Simulation summary

a-InGaZnO (In:Ga:Zn = 2:1:1), O atom (neighbours Zn at 1.86 Å (which has 3 O), In at 2.21 Å (6 O), In at 2.22 Å (5 O), In at 2.29 Å (5 O); 2.74 Å from the defect) at an O vacancy (charge +1; the missing O was bonded to 3 In and 1 Zn; nearest metals In at 2.0 Å, Zn at 2.1 Å, In at 2.3 Å, In at 2.3 Å and In at 3.7 Å) by HSE06 on r2SCAN geometries (remark: a learned potential made the glass; it may ionize in a larger cell; this form is never the stable one in HSE06) -> s-projected atomic spin population (PAW sphere) 0.009 electrons, p-electron spin moment of the atom within its PAW sphere 0.048 electrons
cubic AlSb, Ni_Al, under the most favourable growth conditions for the dopant, Δμ_Ni = -0.86 eV and Δμ_Al = -0.48 eV relative to the elemental phases by r2SCAN+rVV10 with HSE06 band edges (remark: not checked against measurements) -> ΔEf(q = 0) with the Fermi energy at the VBM 2.25 eV, ΔEf(q = -1) with the Fermi energy at the VBM 2.84 eV, ΔEf(q = -2) with the Fermi energy at the VBM 4.20 eV, ΔEf(q = -3) with the Fermi energy at the VBM 6.30 eV, defect formation energy at mid-gap 1.96 eV
Si3N4 (amorphous), one H2 molecule, deepest energy well in a single cell, centered 2.46 Å from the closest atom of the undisturbed matrix, with a closest contact of 2.21 Å between H and N by PBE0-D3(BJ) on r2SCAN+rVV10 geometries (remark: not checked against measurements; a learned potential made the glass; for the intact gas, which may also react with the glass) -> energy of solution from the gas phase (negative if energetically favourable) 0.06 eV
Pbcn HfO2 (111) slab in vacuum (5 cation layers), indices w.r.t. 4.9×5.7×5.2 Å cell, O swapped for 2 F on both sides, 2× per side per 48 Å² by r2SCAN+rVV10 (remark: not checked against measurements; the k-mesh can miss a band edge) -> EA (bulk band edge, mean of both faces) 3.81 eV
11 atomic layers of N-terminated rocksalt TiN(111) between CsCl-type RuAl(110) leads, layers given from bottom to top, coincidence supercell of 6:10:6 surface cells, strain ≤ 1.6%, close-packed directions rotated by 19° then 19° from one crystal to the next by r2SCAN + Landauer transport (remark: this method missed its lab check on sharp joins of pure metals; an idealized interface; it has moments that may be an artifact) -> RA 2.49 fΩ m², mean electron reflectance 77.2 %, specific Landauer conductance (per unit area) 0.3105 ×10¹⁵ S/m²
Ga dangling bond (backed by three N) with added H near the interface of SiO2 on the polar faces of Al0.25Ga0.75N, 0.5 Å deep in Al0.25Ga0.75N, measured from interface 1, its cation face (0001) adjoining SiO2 by HISS (remark: one site in one model; a lower structure may be missing; a nearby site is lower; a lower state of another sort isn't counted; not checked against measurements) -> binding energy of H relative to a free H atom (positive if bound), charge state +1 before and after binding 1.12 eV
gas-phase reaction Al(CH3CH(CH2)CH3)2(CH3) → Al(CH3CH(CH2)CH3)(CH3CHCH2)(CH3) + CH3 by ωB97M(2)//PBE0-D3(BJ) (remark: not checked against measurements) -> heat of reaction, ΔH, at 298 K 327.4 kJ mol⁻¹
amorphous In-Zn-O with In:Zn = 5:1, In atom (bonded to 5 O; 3.62 Å from the defect) at an O vacancy (charge +2; the missing O was bonded to 4 In; nearest metals In at 2.1 Å, In at 2.2 Å, In at 2.4 Å, In at 2.8 Å and In at 3.6 Å) by LAK on r2SCAN geometries (remark: such values missed their lab check, which had only other elements; a learned potential made the glass) -> C_Q (e²qQ/h) of ¹¹⁵In 165 MHz
the reaction CHNH2* → NH2* + CH* on Si-terminated tetragonal MoSi2(112) by rev-vdW-DF2 (remark: the surface itself rearranges) -> dTS(C-N), breaking bond 2.04 angstrom, magnitude of the imaginary frequency at the transition state in the rigid-slab approximation 406 1/cm, total net Bader charge of the adsorbed species in the TS geometry -1.72 e, ΔZPE‡ (forward) -0.06 eV
fivefold-coordinated site on the α-AlF3 (01-12) surface, reaction Al* + F* + Ga(NMe2)3(g) → Al(NMe2)* + GaF(NMe2)2(g) at a top Al atom (originally bonded to 5 F), 1.92 nm² surface cell by r2SCAN+rVV10 (remark: not checked against measurements; a state may be metastable) -> reaction energy of the ligand uptake step 0.49 eV
tetragonal WSi2 in I4/mmm, F_i by RPBE + defect scattering theory (remark: not checked against measurements; only the initial slope, as a whole at.% may add far less; may not be converged with the cell's size) -> average residual resistivity per at.% over crystal directions, dilute limit 16.9 μΩ cm per at.%
Cr–Ni pair (neutral atoms, isolated), lowest-energy electronic solution found, vs. two non-interacting atoms by scalar-relativistic r2SCAN (remark: not checked against measurements) -> interatomic potential energy U(r) at r = 2 Å -0.966 eV